DFT results

At the DFT-r2SCAN level, a C2OZr6(010) slab (space group Pnnm) (8.5 Å thick) shows a density of electronic states g(E) within roughly 0.2 eV on either side of the Fermi level of 0.904 states/eV per atom. According to r2SCAN+SOC, the (11-20) surface of Sc2AsSe (space group R-3m) (5.7 Å film) has a density of electronic states g(E) within roughly 0.2 eV on either side of the Fermi level of 0.445 states/eV per atom. At the r2SCAN+D3(BJ) level, a sheet of PtV2S6 (space group C2/m) (1 layer) shows a density of electronic states g(E) within roughly 0.2 eV on either side of the Fermi level of 0.182 states/eV per atom. According to DFT-HSE06, an AlGa2Y6(10-10) slab (space group P-62m) (13.5 Å thick) has a density of electronic states g(E) within roughly 0.2 eV on either side of the Fermi level of 0.834 states/eV per atom. At the DFT-PBEsol level, a MoNb3Ru2(010) slab (space group Cmmm) (13.4 Å thick) shows a density of electronic states g(E) within roughly 0.2 eV on either side of the Fermi level of 0.802 states/eV per atom. According to DFT-r2SCAN, a CrZn3Zr4(110) slab (space group P4/mmm) (6.9 Å thick) has a density of electronic states g(E) within roughly 0.2 eV on either side of the Fermi level of 0.708 states/eV per atom, a spin polarisation of the electronic states near the Fermi level of -27.93 % and a max. atomic spin moment ms of 3.391 Bohr magnetons. According to DFT-HSE06, a Mo3Nb4W2(11-20) slab (space group P-3m1) (9.0 Å thick) has a density of electronic states g(E) within roughly 0.2 eV on either side of the Fermi level of 0.606 states/eV per atom. According to DFT-HSE06, a film with its surfaces parallel to the (110) planes of LaMg8 (approx. thickness: 14 Å, orientation: {100} (parent cubic basis), substitution: Ca for outermost Mg) has a density of electronic states g(E) within roughly 0.2 eV on either side of the Fermi level of 0.655 states/eV per atom. At the DFT-PBEsol level, CoPt8 (space group I4/mmm) shows a density of electronic states g(E) within roughly 0.2 eV on either side of the Fermi level of 1.370 states/eV per atom, a spin polarisation of the electronic states near the Fermi level of -33.58 % and a max. atomic spin moment ms of 2.117 Bohr magnetons. At the DFT (LDA) level, an AlBaPd2(100) slab (space group Pmmn) (8.6 Å thick) shows a density of electronic states g(E) within roughly 0.2 eV on either side of the Fermi level of 0.459 states/eV per atom. According to DFT-r2SCAN, the (001) surface of Ag4Cu (space group Cmcm) (4.0 Å film) (remark: doubtful: the k-mesh, or the interpolation on it, may be too coarse) has a density of electronic states g(E) within roughly 0.2 eV on either side of the Fermi level of 0.367 states/eV per atom. According to DFT-PBEsol, an As2BaPt2(100) slab (space group I4/mmm) (4.5 Å thick) has a density of electronic states g(E) within roughly 0.2 eV on either side of the Fermi level of 0.783 states/eV per atom.